{"compound": "WNi8", "space_group": "I4/mmm", "system": "(001) surface, 5.3 Å film", "method": "PBEsol", "γ_surf [J/m2]": 2.92}